DFT results

r2SCAN+rVV10 on rescaled r2SCAN geometries predicts that the point defect Br<sub>i</sub> in cubic RhAl (Pm-3m, No. 221) (p(Br<sub>2</sub>) = 1 bar, compound formation neglected) (remark: not checked against measurements; the small cell strains the interstitial, raising its energy) has a log₁₀ solubility of Br (Br/host atomic ratio) at 100 °C of -132.2, a log₁₀ solubility of Br (Br/host atomic ratio) at 400 °C of -75.2 and a log₁₀ solubility of Br (Br/host atomic ratio) at 800 °C of -48.7.